Computed values

DFT-HSE06 predicts that AlCs₃In₂Te₆ (I4/mcm) has a calculated smallest direct band-gap energy Eg,dir of 2.13 eV and a calculated SOC-corrected band gap of 1.80 eV. DFT-HSE06 gives HfO₆Sr₄ (R-3c) a calculated smallest direct band-gap energy Eg,dir of 5.37 eV.